Computed values

formula & case & functional & remark & result \\
\hline
Nd-substituted SrTiO$_3$ perovskite (2 Nd replacing Sr, 1 Sr vacancy, 4-f.u. cell) & minimum-energy configuration among those examined, no residual stress, sp. gr. Cm & r²SCAN+rVV10 & not checked against measurements & average bond length d$_{av}$ of Nd 2.570 angstrom; shortest Nd–X bond (X = any bonded atom) 2.420 angstrom; effective coordination number (ECoN) of Nd 9.9; maximum Nd displacement from the ideal position 0.07 angstrom; average bond length d$_{av}$ of Sr 2.694 angstrom; shortest Sr–X bond (X = any bonded atom) 2.500 angstrom \\
one Ru atom on suspended single-layer 1H-WS$_2$ with two adjacent S2 double vacancies, each an empty column & transition state for permeation through the layer & r²SCAN+rVV10 & - & distance of the atom from the monolayer mid-plane 0.34 angstrom; Bader charge of Ru -0.43 e; minimum Ru–W distance 2.33 angstrom; distortion energy of the sheet 3.86 eV \\
a-InZnO (In:Zn = 1:3) & O atom (bonded to 1 In and 3 Zn; 2.91 Å from the defect) at an O vacancy holding two H (charge +2; as one H on metal and a hydroxyl; the missing O was bonded to 1 In and 3 Zn; nearest metals Zn at 1.9 Å, Zn at 1.9 Å, In at 2.4 Å, Zn at 2.5 Å and Zn at 3.0 Å) & LAK on r²SCAN geometries & such values missed their lab check; a learned potential made the glass & NQCC C_Q for ¹⁷O -1.29 MHz \\
amorphous Ga$_2$O$_3$ (a-Ga$_2$O$_3$) & H atom (neighbours Ga at 1.52 Å (which has 3 O); nearest O at 2.41 and 2.46 Å) at interstitial H (charge -1; as H on metal; nearest metals Ga at 1.5 Å, Ga at 2.3 Å, Ga at 3.0 Å, Ga at 3.4 Å and Ga at 3.5 Å) & HSE06 on r²SCAN geometries & such values missed their lab check, which had only other elements; a learned potential made the glass; usually not the lowest form at this charge; includes a lasting rearrangement of the glass & ²H NMR quadrupolar coupling parameter C_Q 0.096 MHz; electric field gradient asymmetry parameter 0.04 \\
elementary step BC* → C* + B* over the aluminum-terminated (110) facet of Al$_3$Ti & - & rev-vdW-DF2 & this method missed its lab check; the saddle has no imaginary mode on a rigid slab; the surface itself rearranges & activation barrier relative to the adsorbed reactant 1.96 eV \\
gaseous HfHF2⁻ & singlet, anion of: difluorohydridohafnium & ωB97X-D3(BJ) & - & Hirshfeld charge of the hafnium atom -0.05 e; Hirshfeld charge of the hydrogen atom -0.26 e; Hirshfeld (stockholder) charge of each F atom -0.35 e \\
m-hafnium(IV) oxide & point defect Co$_{Hf}$, charge +1, spin 1, about C1 symmetry, nucleus: Co with 6 O at 1.83 to 2.06 Å, part of the defect and with the most spin & PBEsol on HSE06 geometries & transition-metal guests' couplings missed their lab check; a lower, rearranged state exists; the ground state is unsure; another electronic state than HSE06's; the orbital term is left out, and may be large & isotropic hyperfine coupling constant of ⁵⁹Co -86.5 MHz; axial part (A$_∥$ − A$_{iso}$)/2 of the ⁵⁹Co hyperfine coupling -12.7 MHz \\
Cu2O(100) with 5.6 bridging OH per nm² (a model of copper's native oxide) & reaction [C4H9O3P]H* + Ru(EtCp)2 → [C4H9O3P]Ru(EtCp)* + EtCpH (Ru(EtCp)2 = bis(ethylcyclopentadienyl)ruthenium) at a full inhibitor layer of butylphosphonic acid (bound by BuPO3H2 + OH* → PC4H10O3* + H2O; 5.6 per nm²), less one molecule per cell,, 1.43 nm² cell, gas at 10 Pa & transition-state theory on r²SCAN+rVV10 & not checked against measurements; from a constrained structure, not a true saddle; the reference layer relaxed to a lower form; with estimated vibrations & log₁₀ of the Arrhenius prefactor for the surface reaction starting from the adsorbed state, in s⁻¹, at 250 °C 14.0; log10[k(250 °C)/s⁻¹] for the adsorbed precursor state reacting -33.8 \\